When a-W₂N (melt-quenched) is calculated with PBEsol (remark: a learned potential made the glass), the typical d_NN(N–N) is 2.64 Å, the typical interatomic distance from nitrogen to the closest tungsten is 2.01 Å and the typical d_NN(W–W) is 2.66 Å.